{"formula": "CdHgS2", "sg": "R-3m", "case": "In substituting for Hg, 1 in 7", "xc": "HSE06 hybrid DFT", "calculated largest energy gap near the Fermi level [eV]": 0.949, "calculated energy of the lowest unoccupied state relative to the highest occupied state [eV]": 0.000}
{"formula": "1T-platinum disulphide", "sg": "P-3m1", "case": "Co-for-Pt substitution (CoPt), 1-in-9 replacement", "xc": "HSE06 hybrid DFT", "calculated largest energy gap near the Fermi level [eV]": 0.744, "calculated energy of the lowest unoccupied state relative to the highest occupied state [eV]": 0.000, "lab value": "undoped PtS2 (P-3m1): band gap 0.95 eV"}
{"formula": "InAl3P2Sb2", "sg": "P3m1", "xc": "HSE06 hybrid DFT", "calculated largest energy gap near the Fermi level [eV]": 0.988, "calculated energy of the lowest unoccupied state relative to the highest occupied state [eV]": 0.988}
{"formula": "Pb2CdS3", "sg": "P-3m1", "xc": "revPBE0", "calculated largest energy gap near the Fermi level [eV]": 1.889, "calculated energy of the lowest unoccupied state relative to the highest occupied state [eV]": 1.889}
{"formula": "PbHgSSe", "sg": "P3m1", "xc": "TPSS", "calculated largest energy gap near the Fermi level [eV]": 0.849, "calculated energy of the lowest unoccupied state relative to the highest occupied state [eV]": 0.849}
{"formula": "sigma-dinickel diphosphate", "case": "neutral missing P atom (VP), 44-site supercell", "xc": "sX-LDA", "remark": "not the ground state; doubtful", "calculated largest energy gap near the Fermi level [eV]": 1.621, "calculated energy of the lowest unoccupied state relative to the highest occupied state [eV]": 0.190, "total magnetic moment per cell [Bohr magnetons]": 17, "maximum site-projected spin moment [Bohr magnetons]": 1.852}
{"formula": "RbNaAgSb", "sg": "P21/m", "case": "neutral Ag-on-Sb antisite, 32-atom cell", "xc": "revPBE0", "remark": "doubtful", "calculated largest energy gap near the Fermi level [eV]": 0.536, "total magnetic moment per cell [Bohr magnetons]": 0.000}
{"formula": "cristobalite-type germanium(IV) oxide", "sg": "P41212", "case": "P-for-O substitution (PO), 1-in-16 replacement", "xc": "revPBE0", "calculated largest energy gap near the Fermi level [eV]": 3.621, "calculated energy of the lowest unoccupied state relative to the highest occupied state [eV]": 3.621, "total magnetic moment per cell [Bohr magnetons]": 1, "maximum site-projected spin moment [Bohr magnetons]": 0.492, "lab value": "undoped GeO2 (amorphous): optical gap 5.63 eV"}
{"formula": "Cd3Zn2Se4Te", "sg": "Imm2", "case": "neutral missing Cd atom (VCd) (next to 2 Se and 2 Te), 30-site supercell", "xc": "r2SCANh", "calculated largest energy gap near the Fermi level [eV]": 1.437, "calculated energy of the lowest unoccupied state relative to the highest occupied state [eV]": 1.437}
{"formula": "HfMoO4", "sg": "I41/amd", "xc": "HSE06 hybrid DFT", "calculated largest energy gap near the Fermi level [eV]": 3.108, "calculated energy of the lowest unoccupied state relative to the highest occupied state [eV]": 3.108, "maximum site-projected spin moment [Bohr magnetons]": 1.468}
{"formula": "3R-MoS2", "sg": "R3m", "case": "Ge substituting for Mo, 1 in 16", "xc": "HSE06+D3(BJ)", "calculated largest energy gap near the Fermi level [eV]": 0.807, "calculated energy of the lowest unoccupied state relative to the highest occupied state [eV]": 0.000, "maximum site-projected spin moment [Bohr magnetons]": 0.252}
{"formula": "NaBaAgSnSe4", "sg": "I-4", "case": "Pb-for-Na substitution (PbNa), 1-in-4 replacement", "xc": "HSE06 hybrid DFT", "calculated largest energy gap near the Fermi level [eV]": 1.691, "calculated energy of the lowest unoccupied state relative to the highest occupied state [eV]": 0.000}